Simulation summary

## 3C-silicon carbide, Ni atom occupying a Si lattice site (Ni_Si), net spin moment: 2 μB for charge 0, 3 μB for charge -1
HISS results
remark: such barriers missed their lab check, and real ones can be far lower
classical electron capture barrier at charge 0 from the configuration coordinate diagram: 1.65 eV
activation barrier for capture of an electron at charge 0, Marcus model: 1.67 eV
Marcus barrier for valence-band hole capture by the -1 charge state: 0.55 eV

## monoclinic HfO2 [P21/c], Sc on Hf's site next to interstitial H, net spin 1 μB at charge -1 and 0 μB at charge -2
DFT (r2SCAN) results
remark: one charge is never the lowest (negative U); the pair isn't bound at some charges; one vibration describes it poorly; such barriers missed their lab check, and real ones can be far lower
classical electron capture barrier at charge -1 from the configuration coordinate diagram: 0.28 eV

## GaN (gallium nitride), Sb atom occupying a Ga lattice site (Sb_Ga), net spin moment: 1 μB for charge +1, 0 μB for charge 0
DFT (r2SCAN) results
remark: one vibration describes it poorly; such barriers missed their lab check, and real ones can be far lower
classical electron capture barrier at charge +1 from the configuration coordinate diagram: 0.11 eV

## Ge (germanium), substitutional Re atom (Re_Ge), net spin moment: 1 μB for charge 0, 0 μB for charge -1
DFT (r2SCAN) results
remark: one charge would lose its carrier to a band; such barriers missed their lab check, and real ones can be far lower
classical electron capture barrier at charge 0 from the configuration coordinate diagram: 1.07 eV
activation barrier for capture of an electron at charge 0, Marcus model: 1.34 eV
classical barrier for hole capture at charge state -1 (configuration-coordinate diagram): 0.05 eV
Marcus barrier for valence-band hole capture by the -1 charge state: 0.05 eV

## beta-silicon nitride, Zr atom occupying a Si lattice site (Zr_Si), net spin moment: 1 μB for charge -1, 0 μB for charge -2
DFT (r2SCAN) results
remark: from an extrapolated curve; such barriers missed their lab check, and real ones can be far lower
classical barrier for hole capture at charge state -2 (configuration-coordinate diagram): 1.81 eV

## monoclinic gallium oxide, Ni atom occupying a Ga lattice site (Ni_Ga), Ga sublattice position coordinated by 6 O atoms, mean separation 2.00 Å, total spin magnetization 0 μB (charge state +1), 1 μB (charge state 0)
hybrid DFT (HSE06) results
remark: from an extrapolated curve; such barriers missed their lab check, and real ones can be far lower
classical electron capture barrier at charge +1 from the configuration coordinate diagram: 1.41 eV

## Si (silicon), defect pair of a substitutional Ga atom and an interstitial C atom (Ga_Si–Cᵢ), spin-polarized, total moment 0 μB at charge state +1 and 1 μB at charge state 0, not the lowest-energy structure but a metastable one at charge state +1
hybrid DFT (HSE06) results
remark: one charge would lose its carrier to a band; such barriers missed their lab check, and real ones can be far lower
classical barrier for hole capture at charge state 0 (configuration-coordinate diagram): 0.07 eV
Marcus barrier for valence-band hole capture by the 0 charge state: 0.07 eV

## alpha-quartz silica, S atom occupying an O lattice site (S_O), net spin moment: 1 μB for charge +1, 0 μB for charge 0
DD-r2SCAN results
remark: such barriers missed their lab check, and real ones can be far lower
classical barrier for hole capture at charge state 0 (configuration-coordinate diagram): 1.07 eV
Marcus barrier for valence-band hole capture by the 0 charge state: 0.91 eV

## monoclinic ZrO2 [P21/c], Os on Zr's site, net spin 0 μB at charge -2 and 1 μB at charge -3, in a metastable form at charge -2
DFT (r2SCAN) results
remark: a lower electronic state was found; one charge is never the lowest (negative U); such barriers missed their lab check, and real ones can be far lower
classical electron capture barrier at charge -2 from the configuration coordinate diagram: 0.12 eV
activation barrier for capture of an electron at charge -2, Marcus model: 0.12 eV

## GaAs (gallium arsenide), Ti atom occupying a Ga lattice site (Ti_Ga), net spin moment: 1 μB for charge 0, 2 μB for charge -1
DFT (r2SCAN) results
remark: one charge would lose its carrier to a band; such barriers missed their lab check, and real ones can be far lower
classical electron capture barrier at charge 0 from the configuration coordinate diagram: 0.04 eV
activation barrier for capture of an electron at charge 0, Marcus model: 0.04 eV

## monoclinic InGaZnO₄ (IGZO) [P2/m], oxygen divacancy (V_O–V_O), no cation disorder, O site with first shell of 2 Ga + 2 Zn at mean distance 1.99 Å and O site with first shell of 2 Ga + 2 Zn at mean distance 1.99 Å, net spin moment 1 μB in charge state +1 and 0 μB in charge state 0, charge state +1 being a metastable configuration
DFT (r2SCAN) results
remark: one charge is never the lowest (negative U); such barriers missed their lab check, and real ones can be far lower
classical electron capture barrier at charge +1 from the configuration coordinate diagram: 0.06 eV
activation barrier for capture of an electron at charge +1, Marcus model: 0.05 eV
classical barrier for hole capture at charge state 0 (configuration-coordinate diagram): 0.04 eV
Marcus barrier for valence-band hole capture by the 0 charge state: 0.03 eV

## HfZrO4 [Pc], vacancy of Zr, net spin 0 μB at charge 0 and 1 μB at charge -1
DFT (r2SCAN) results
remark: the same atoms are lower as another defect; a lower electronic state was found; one vibration describes it poorly; from an extrapolated curve; such barriers missed their lab check, and real ones can be far lower
classical electron capture barrier at charge 0 from the configuration coordinate diagram: 0.00 eV